| Formula | Space group | System | Method | Remark | Result |
|---|---|---|---|---|---|
| α-Al2O3 | R-3c | Re(Al) defect, net spin 3 μB at charge +1 and 2 μB at charge 0 | HISS | such values missed their lab check | emission width at 0 K (electron capture at charge +1) 0.74 eV; emission width at 0 K (hole capture at charge 0) 0.75 eV |
| low-density amorphous InGaZnO4 (4.75 g/cm³) | - | O atom (neighbours Zn at 2.00 Å (which has 4 O), Zn at 2.05 Å (4 O), In at 2.11 Å (6 O), In at 2.15 Å (5 O)), defect-free, quenched sample 6, 1 eV broadening, energy scale calibrated to ZnO's measured peak | LAK with a full core hole on r2SCAN geometries | not checked against measurements; a learned potential made the glass | peak cross-section of the O K-edge absorption (1st of 3 peaks) 1.14 Mb; peak cross-section of the O K-edge absorption (2nd of 3 peaks) 0.73 Mb; peak cross-section of the O K-edge absorption (3rd of 3 peaks) 0.66 Mb |
| cubic diamond (C) | - | As(C)-N(C) pair, charge +1, spin 1/2, about Cs symmetry, nucleus: C with 4 C at 1.49 to 1.55 Å, 1.49 Å from the atom with the most spin | DD-PBE0 on HSE06 geometries | - | isotropic ¹³C hyperfine coupling a -14.8 MHz; axial ¹³C hyperfine coupling b (A∥ = a + 2b) 0.80 MHz; net spin on the atom (in its Voronoi cell) -0.006 electrons |
| cubic ZnS (F-43m) with Cl on 6.25% of the S sites (1.6×10²¹ cm⁻³) | - | periodic array of neutral dopants, at the undoped r2SCAN lattice, no spin-orbit coupling | r²SCAN | not checked against measurements | dopant scattering potential for electrons (rms matrix element times cell volume, between states 1.17 Å⁻¹ apart and 1.21 eV from the band edge) 38 eV Å³ |
| C2* decomposition to 2 C* over Mo5Si3(110) with Si termination | - | - | RPBE//rev-vdW-DF2 | not checked against measurements | reaction energy (each species adsorbed separately) 0.08 eV |
| wurtzite-type GaN with iron substituted on 4.17% of the cation sites | - | stress-free, one quasi-random Ga46Fe2N48 cell, single domain | GGA-PBEsol | the same calculation in r2SCAN+rVV10 missed its lab check | piezoelectric constant d33 2.7 pm/V; piezoelectric constant d31 -1.5 pm/V; piezoelectric constant d15 -3.1 pm/V; piezoelectric constant d33,f of a clamped film (along c) 1.99 pm/V |
| loss of one H atom from adsorbed CH3CH(CH3)OH to the Ru(0001) surface, leaving CH3CH(CH3)O* and H*, at a CH2CHCH2 precoverage of 2.9 per nm² | - | 1.02 nm² cell | harmonic transition-state theory on rev-vdW-DF2 | this method missed its lab check on clean surfaces' barriers; any barrier to entering the layer is left out; may be too fast, as any rise to the separated fragments isn't counted | log10 of the reaction probability per collision from the gas (300 °C, if the layer doesn't block it) -0.7 |
| reaction WOCl4(g) + 8/17 (CH3)3CNH2(g) → W(s) + 5/17 CH3CCH(g) + CO(g) + 4/17 N2(g) + 4 HCl(g) | - | - | CCSD(T) with measured sublimation enthalpies | - | reaction enthalpy at 298 K 3.11 eV |
| layered hexagonal (held flat) AlN with Ca on 8.33% of the cation sites and Hf on 8.33% of the cation sites | - | clamped to the wurtzite phase's (0001) plane at 0% biaxial strain, one quasi-random Al40Ca4Hf4N48 cell | r2SCAN+rVV10 | - | effective coordination number of Al 3.4; mean bond length of Al 1.837 Å; effective coordination number of Ca 4.5; mean bond length of Ca 2.165 Å; effective coordination number of Hf 4.4; mean bond length of Hf 2.033 Å |
| Si–N bond cleavage in Si(CH2SiH3)(OH)2-NHSiH3 (SiCN cluster model) by HF with H3PO4 in aqueous solution | - | 3 further explicit waters, etchant at 1 mol/L, its parts already together, associative path | r2SCAN-D4/SMD//B3LYP-D4 | this method missed its lab check | Gibbs energy of the reactant complex relative to the separated reactants (25 °C) 16.2 kJ/mol; Gibbs energy of the first transition state relative to the separated reactants (Si-F forms and H transfer, 25 °C) 38.8 kJ/mol; Gibbs energy of the intermediate relative to the separated reactants (adduct, 25 °C) -11.1 kJ/mol; Gibbs energy of the second transition state relative to the separated reactants (Si-N breaks, 25 °C) -4.6 kJ/mol; Gibbs energy of the product complex relative to the separated reactants (25 °C) -63.9 kJ/mol |
| monoclinic HfO2 | P21/c | Sc(Hf)-W(Hf) pair, charge 0, spin 1/2, about C1 symmetry, nucleus: Hf with 7 O at 2.04 to 2.29 Å, 3.39 Å from the atom with the most spin | HSE | - | net spin on the atom (in its Voronoi cell) 0.007 electrons; net d spin on the atom (in its PAW sphere) 0.007 electrons |
| α-cristobalite SiO2(101) surface with 4.9 single silanol groups per nm² | - | Al atom (bonded to 3 N, and to O of the surface) of intact adsorbed Al(NEt2)3, coverage 0.61 per nm² | r2SCAN ΔSCF on r2SCAN+rVV10 geometries | not checked against measurements; at best metastable, as a reacted form is lower | core-level Al 2p3/2 binding-energy shift (relative to Al bonded to 3 N in gaseous Al(NEt2)3) 0.57 eV; initial-state part of the Al 2p3/2 shift (relative to Al bonded to 3 N in gaseous Al(NEt2)3) 1.04 eV; final-state (screening) part of the Al 2p3/2 shift (relative to Al bonded to 3 N in gaseous Al(NEt2)3) -0.47 eV |
| HF2⁻-induced splitting of Si(OH)2F-OSi(OH)3 (SiO2 model cluster) at its Si–O bond under aqueous conditions | - | 4 further explicit waters, etchant at 1 mol/L, associative path | ωB97M-V/C-PCM//B3LYP-D4 | this method missed its lab check; the vibrations don't confirm a saddle | Gibbs energy of the second transition state relative to the separated reactants (Si-O breaks and H transfer, 25 °C) 24.7 kJ/mol |
| adsorbate-free Ir(111) surface | - | ordered monolayer of the phosphonic acid C7H9O3P (R-PO(OH)2 → RPO3H* + ½ H2, R = benzyl), 4.49 molecules per nm², 2 per cell | rev-vdW-DF2 | - | mean number of bonds to the surface 2 per molecule; mean bond length from the molecule's O to the surface's Ir 2.16 Å |
| Ru replacing Si at the (112)[1-10] STGB in C11b WSi2 | - | substituting on the most open Si site, one solute atom per 0.82 nm² | r²SCAN | not checked against measurements | segregation energy from a substitutional site in bulk WSi2 (negative if bound) -1.07 eV |
| V_O–H complex near the a-Al2O3/a-SiO2 interface | - | 0.5 Å into the amorphous Al2O3 from interface 2 | HSE | one site in one model; this method missed its lab check | isotropic Al-27 hyperfine coupling of the atom with the most spin (charge state 0) 589.1 MHz |
| Mg3CdTe4 | P-43m | Co on Cd's site, an ordered alloy | HSE | - | distance from the Co atom to its nearest neighbour, Te (charge 0) 2.67 Å; displacement of the Co atom from the lattice site (charge 0) 0.01 Å; distance from the Co atom to its nearest neighbour, Te (charge -1) 2.64 Å; displacement of the Co atom from the lattice site (charge -1) 0.11 Å |
| m-ZrO2 | - | Pd(Zr) defect, net spin 1 μB at charge -3 and 0 μB at charge -4 | HSE | it has rearranged away from the named sites | mass-weighted displacement ΔQ between the charge states (-3/-4) 12.85 amu^½ Å; largest displacement of an atom between the charge states (-3/-4) 1.13 Å |
| bare Ta(110) slab | - | surface Ta atom (bonded to H and 10 Ta, and to Si of the adsorbate; 0.1 Å above the adsorbate-free surface's top heavy atom) beside the adsorbed product of the step SiH2Cl* → SiH2* + Cl* (earlier: SiH2Cl2 dissociates at its bond to Cl), coverage 0.81 per nm² | r2SCAN ΔSCF on r2SCAN+rVV10 geometries | its lab check passed, but had no case like this; the product may have lower forms | core-level Ta 4f7/2 binding energy (from the Fermi level, calibrated to one measured line) 21.97 eV; core-level Ta 4f7/2 binding-energy shift (relative to the substrate's own line) 0.40 eV; initial-state part of the Ta 4f7/2 shift (relative to the substrate's own line) 0.44 eV; final-state (screening) part of the Ta 4f7/2 shift (relative to the substrate's own line) -0.04 eV |
| gallium impurity at the CSL Σ3 (112)[1-10] symmetric tilt boundary in face-centred cubic aluminum | - | most stable site, one solute atom per 0.78 nm² | r²SCAN | - | shortest Ga-Al distance from the solute 2.70 Å; Bader charge of the Ga solute -0.93 e; Voronoi volume of the Ga solute 17.4 Å³ |
| otherwise hydrogen-covered InN(0001) surface | - | reaction AlCH3(g) + NH2* → NH(AlH(CH3))* (insertion in a surface bond) at a surface In atom, H on three top atoms in four, a neighbouring In bears H, 1.30 nm² cell | rev-vdW-DF2//r2SCAN+rVV10 | not checked against measurements; its electronic state is in doubt; the path was followed in a higher electronic state; the surface has already gained unpaired spins; the surface rearranged as it relaxed | adsorption energy before reaction (negative if bound) -3.48 eV |
| a-In–Ga–Zn–O with cation ratio In:Ga:Zn = 1:4:1 | - | O atom (bonded to 1 In, 2 Ga and 1 Zn; 2.89 Å from the defect) at an O vacancy (charge 0; the missing O was bonded to 2 Ga; nearest metals Ga at 1.7 Å, Ga at 1.7 Å, Zn at 2.7 Å, Ga at 2.9 Å and Zn at 3.1 Å) | r²SCAN | such values missed their lab check; a learned potential made the glass | quadrupole coupling C_Q of ¹⁷O -2.83 MHz; field-gradient asymmetry η 0.24 |
| 4H-SiC | P63mc | Be on Si's site next to vanadium (V, which isn't a vacancy) on Si's site, 4H polytype, charge 0, spin 1/2, on the hexagonal site of Si and the quasi-cubic site of Si, about C1 symmetry, nucleus: Be with 3 C at 1.81 to 1.89 Å, part of the defect, 2.26 Å from the atom with the most spin | HSE | - | isotropic ⁹Be hyperfine coupling a 4.12 MHz; axial ⁹Be hyperfine coupling b (A∥ = a + 2b) -1.59 MHz; quadrupole coupling eQVzz/h of ⁹Be 1.50 MHz; field-gradient asymmetry η 0.56; net spin on the atom (in its Voronoi cell) 0.061 electrons; net s spin on the atom (in its PAW sphere) -0.002 electrons |
| bare Mo(110) slab | - | C atom (bonded to 3 H and N; one of 3 alike) of intact adsorbed AlH3(NMe3), coverage 0.89 per nm² | r2SCAN on r2SCAN+rVV10 geometries | at best metastable, as a reacted form is lower; the hole is probably overscreened in this small cell; a charge-transfer final state, so the main line may lie higher | Bader charge of C (with the core hole, counting its charge) -0.84 e; adsorbate's gain of Bader electrons with the core hole (which overstates the charge transfer) 0.71 |
| Rh | Fm-3m | cleavage fracture on a (111) plane decorated with Zn_Rh substitutional defects, 4.0 Zn per nm² or 1 per 4 primitive cells of the plane, neutral cell, cut between atomic planes 2.19 Å apart | r²SCAN | this method missed its lab check; r2SCAN probably overstates the clean faces' magnetism | change in the relaxed work of separation per Zn atom (its segregation energy from the crystal to the new surface, negative if it embrittles) -0.35 eV; relative change in the relaxed work of separation (from the pure crystal's) -5.0 % |
| amorphous Ga-Zn-O with Ga:Zn = 1:1 | - | Zn atom (bonded to 5 O; to 4 O without the defect; 3.72 Å from the defect) at an O vacancy (charge +2; the missing O was bonded to 2 Ga and 1 Zn; nearest metals Zn at 2.1 Å, Ga at 2.1 Å, Ga at 2.5 Å, Ga at 3.1 Å and Ga at 3.7 Å) | HSE06 on r2SCAN geometries | such values missed their lab check; a learned potential made the glass; includes a lasting rearrangement of the glass | quadrupole coupling C_Q of ⁶⁷Zn 18.8 MHz |
| TiN | Fm-3m | Cd(N) defect, rich limits set by the pure elements or spontaneous vacancies, ignoring other compounds | RPBE on r2SCAN geometries | not checked against measurements | solution energy (Ti-rich, Cd from bulk Cd) 7.37 eV; solution energy (N-rich, Cd from bulk Cd) 9.14 eV |
| (La, H)-codoped HfO2 in the antipolar Pbca structure (6.25% cation and 3.12% anion substitution, respectively) | - | stress-free, one quasi-random Hf30La2O62H2 cell | r2SCAN+rVV10 | not checked against measurements | shortest edge of the pseudocubic cell 5.024 Å; middle edge of the pseudocubic cell 5.084 Å; longest edge of the pseudocubic cell 5.243 Å |
| InGaZnO4 (R3m) doped with silicon to 4.9×10²⁰ atoms/cm³ (4% of the gallium sites) | - | crystal with Ga and Zn in separate layers, periodic array of neutral dopants, at the undoped r2SCAN lattice, no spin-orbit coupling | TASK on r2SCAN geometries | not checked against measurements | dopant scattering potential for electrons (rms matrix element times cell volume, between states 0.50 Å⁻¹ apart and 0.80 eV from the band edge) 31 eV Å³ |
| polar orthorhombic (Pca21) Hf0.75Zr0.25O2 with Ca on 3.12% of the cation sites and compensating vacancies on 1.56% of the O sites | - | stress-free, one quasi-random Hf23Zr8CaO63 cell, uniform polarization reversal with the polar and spacer layers swapping roles | r2SCAN+rVV10 | not checked against measurements; another path to the same state is lower | switching barrier 101.4 meV per formula unit |
| abstraction RhH(PF3)4(g) + O(g) → Rh(PF3)4(g) + OH(g) | - | - | ωB97X-D3(BJ) | - | reaction entropy at 298 K and 1 bar 41.6 J/(mol K); zero-point contribution to the reaction enthalpy -0.6 kJ/mol |
| splitting of surface-bound Si2H6 into surface-bound SiH3SiH2 and H on the Ni/Si-terminated (111) face of NiSi already carrying 2.6 PF3 adsorbates per square nanometer | - | 1.16 nm² cell | harmonic transition-state theory on optB88-vdW//rev-vdW-DF2 | the same calculation in rev-vdW-DF2 missed its lab check on clean surfaces' barriers; the layer rearranges into a higher form than its reference, and a lower one may exist | log10 of the forward rate constant in s⁻¹ (200 °C) 6.4; log10 of the forward rate constant in s⁻¹ (300 °C) 7.4; log10 of the forward rate constant in s⁻¹ (400 °C) 8.0; log10 of the backward rate constant in s⁻¹ (300 °C, per site at unit coverages) -2.0 |